Computed values

HLE17 predicts that Sc<sub>2</sub>InN<sub>3</sub> (I4/mmm, #139) ((001) plane strained biaxially by +1.5%) has a calculated E<sub>g</sub> (direct) of 0.986 eV. r2SCAN0 gives Sb<sub>2</sub>O<sub>5</sub> (C2/c, #15) a calculated E<sub>g</sub> (direct) of 3.861 eV.